BeZnSiGeAs4 (space group C2) / DFT-LDA (remark: doubtful: it includes the strain energy of another functional's geometry) / energy of mixing from BeZnSi2As4 and BeZnGe2As4 in the C2 structure 0.998 meV/atom